With r2SCAN, we obtain for SrCu<sub>2</sub>S<sub>2</sub> (#62) (evaluated at temperature T = 300 K) a heat-carrier mean free path (median) of 20 nm, a median group speed of heat-conducting phonon modes of 2.3 km s⁻¹ and a median phonon lifetime (heat-carrying modes) of 6.6 ps.
Calculations on Sr2GaSbSe5 (Cmc21) (at 300 K) with r2SCAN+rVV10 yield a single-grain lattice thermal conductivity κ<sub>l</sub> (a axis, 100 nm grain) of 1.6 W/mK, an intragranular κ<sub>lat</sub> along the b axis (grain size 100 nm) of 0.54 W/mK and a κ<sub>L</sub> along c in a single 100 nm grain of 0.67 W/mK.
With r2SCAN with spin–orbit coupling, we obtain for YCuW2O8 (#2) (remark: The undoped crystal's own electrons and holes change the coefficient by 10 μV/K or more up to 10¹⁸ per cm³ at 900 K, and the second set's often at heavier doping and lower temperature too. Those values hang on the gap, and on giving electrons and holes the same relaxation time. r2SCAN usually makes a gap too narrow. HSE06 gives these bands a gap of 2.35 eV) an intrinsic conductivity normalised by the scattering time τ along the axis of highest σ at 600 K of 5e-05 ×10¹⁸ per Ω m s, an intrinsic conductivity normalised by the scattering time τ along the axis of highest σ at 900 K of 0.0052 ×10¹⁸ per Ω m s, a second-highest principal conductivity over scattering time at 600 K without doping of 3e-05 ×10¹⁸ per Ω m s, a second-highest principal conductivity over scattering time at 900 K without doping of 0.0030 ×10¹⁸ per Ω m s, a σ/τ (no doping, third principal direction, T = 600 K) of 1.8e-05 ×10¹⁸ per Ω m s and a σ/τ (no doping, third principal direction, T = 900 K) of 0.0020 ×10¹⁸ per Ω m s.
Calculations on electron carriers in Ca<sub>3</sub>P<sub>3</sub>N<sub>7</sub> (#13) with HSE06 with spin–orbit coupling yield a S (300 K, doping 1e+18 cm⁻³) of -551 μV/K, a S (300 K, doping 1e+19 cm⁻³) of -356 μV/K, a S (300 K, doping 1e+20 cm⁻³) of -186 μV/K and a S (300 K, doping 1e+21 cm⁻³) of -91 μV/K.